DFT results

tellurium [R-3m] by r2SCAN+rVV10 => average electron effective mass 0.12 m₀ [lab value: Te (P3121): electron mass = 0.08 m_e (density-of-states)]
Cr4GaAl [Cmmm] by DFT-HSE06 => computed band gap 0.00 eV